Computed values

- amorphous SiO2 with 4.1 OH per nm², reaction O-H* + Mo(cht)(CO)3 → O-Mo(CO)3(cht·H)* (Mo(cht)(CO)3 = tricarbonyl(cycloheptatriene)molybdenum) at a full inhibitor layer of bis(dimethylamino)dimethylsilane (bound by SiMe2(NMe2)2 + H* → SiC4H12N* + C2H7N; 2.1 per nm²), less one molecule per cell,, 1.45 nm² cell, gas at 10 Pa: transition-state theory on ωB97M-V//r²SCAN+rVV10 (remark: not checked against measurements; a lower path may exist; one patch of a glass that a learned potential made; the product can fall back, so it assumes a further step that takes 1 s; the reference layer relaxed to a lower form; the slab has a lower form; with estimated vibrations) log10 of the net rate per site in s⁻¹, ignoring competing reactions (150 °C) -10.3, log10 of the net rate per site in s⁻¹, ignoring competing reactions (250 °C) -11.0, log10 of the net rate per site in s⁻¹, ignoring competing reactions (350 °C) -11.5